Computed values

According to PBE0-D3(BJ)//ωB97X-D3(BJ), the gas-phase dissociative ionization e⁻ + CF3COMe → CF3 + CH3CO⁺ + 2 e⁻ (parent molecule: 1,1,1-trifluoroacetone) has a thermochemical threshold energy at 0 K of 10.49 eV.

At the transition-state theory on ωB97M-V//r2SCAN+rVV10 level, the reaction O-H* + AlMe2(OiPr) → O-AlMe(OiPr)* + CH4 (AlMe2(OiPr) = isopropoxodimethylaluminium) at a full inhibitor layer of bis(dimethylamino)dimethylsilane (bound by SiMe2(NMe2)2 + H* → SiC4H12N* + C2H7N; 2.1 per nm²) on OH-terminated amorphous SiO2 (4.1 OH nm⁻²) (10 Pa gas pressure, 1.45 nm² cell) (remark: not checked against measurements; one patch of a glass that a learned potential made; the slab has a lower form; with estimated vibrations) shows a log10 of the rate constant of the reaction from the adsorbed state in s⁻¹ (250 °C) of 1.5.

According to B2GP-PLYP-D3(BJ)//ωB97X-D3(BJ), electron attachment to an isolated TiCl3(OSiH3) molecule with dissociation into neutral TiCl3 and the SiH3O⁻ anion (remark: not checked against measurements) has a thermochemical threshold energy at 0 K of 1.77 eV.

At the RPBE//rev-vdW-DF2 level, the reaction PhMe* + O* → cyclo[C(CH2)CHCHCHCHCH]* + OH* on Mo(110) shows an activation barrier from the separately adsorbed reactants of 1.34 eV.

At the CCSD(T)//ωB97X-D3(BJ) level, the process CuH(g) + e⁻ → Cu(g) + H⁺(g) + 2e⁻ (remark: not checked against measurements) shows a thermochemical threshold energy at 0 K of 16.34 eV.

At the r2SCAN+rVV10//rev-vdW-DF2 level, the reaction CN* → C* + N* on Si/Ti-terminated Ti5Si3(0001) (remark: the same calculation in rev-vdW-DF2 missed its lab check; run without spin, with rev-vdW-DF2's change with spin added; the program warned about an electronic state) shows an activation barrier from the adsorbed reactant of 1.64 eV.

At the DFT-r2SCAN level, an In atom (bonded to 5 O; to 6 O without the defect; 2.31 Å from the defect) at an O vacancy holding one H (charge +1; as H on metal; the missing O was bonded to 3 In and 1 Ga; nearest metals In at 2.0 Å, In at 2.2 Å, In at 2.3 Å, Ga at 2.8 Å and Zn at 3.2 Å) in amorphous In-Ga-Zn-O (In:Ga:Zn = 3:1:2) (remark: such values missed their lab check, which had only other elements; a learned potential made the glass) shows a quadrupole coupling C_Q of ¹¹⁵In of -155 MHz and a field-gradient asymmetry η of 0.61.

At the DFT-r2SCAN level, the Σ59 (7-13)[11-2] symmetric tilt grain boundary in rock-salt HfN (remark: not checked against measurements) shows a grain boundary energy of 1.984 J/m² and an excess volume per area of 0.75 Å.

According to rev-vdW-DF2, the reaction Ti(N(CH3)2)(Cp)* → Ti(Cp)* + N(CH3)2* on Si-terminated C49-TiSi2(021) (axes a < c < b) (remark: this method missed its lab check; no saddle was found on the path) has an energy of the proposed path's top above the adsorbed reactant of 0.20 eV.

At the ωB97M-V/C-PCM//B3LYP-D4 level, the reaction CH3C(O)OOH + Si(OH)3(SnH3) → CH3COOH + Si(OH)3(OSnH3) in aqueous solution (un-ionized molecules at 1 M in pure water, without explicit solvation) (remark: checked against only a few measurements) shows a Gibbs energy of reaction at 25 °C of -463.7 kJ/mol.

At the r2SCAN+rVV10 level, a wurtzite Al0.67Sc0.33N(0001) thin-film capacitor with its top and bottom Pt(111) electrodes shorted together (8 cation planes thick, ordered alloy with zigzag chains of the rarer cation, at -1% biaxial strain, fcc Pt strained to fit the film, abrupt single-domain model, planes counted from the interface that the polarization points away from) (remark: not checked against measurements) shows a density of states at the Fermi level in cation plane 1 of 0.019 per eV per cation, a density of states at the Fermi level in cation plane 2 of 0.0024 per eV per cation, a density of states at the Fermi level in cation plane 3 of 0.00030 per eV per cation, a density of states at the Fermi level in cation plane 4 of 6.6e-05 per eV per cation, a density of states at the Fermi level in cation plane 5 of 0.00025 per eV per cation and a density of states at the Fermi level in cation plane 6 of 0.00059 per eV per cation.

According to optB88-vdW//rev-vdW-DF2, the reaction Ni(tmeda)Cl2* → Ni(CH3N(CH2)CH2CH2N(CH3)CH3)Cl2* + H* on Al/Ni-terminated NiAl(110) precovered with 6.1 Cl per nm² (1.64 nm² cell, tmeda: tetramethylethylenediamine) (remark: the same calculation in rev-vdW-DF2 missed its lab check on clean surfaces' barriers; the search may have missed a lower arrangement of the layer; the barrier may be too low, as DFT didn't follow the whole path; any barrier to entering the layer is left out) has an energy of the transition state relative to the gas-phase reactant of -0.73 eV.